{"formula": "PdSnSe4", "sg": "P21/c", "xc": "r2SCAN+rVV10", "shortest distance from Pd to another atom [Å]": 2.490}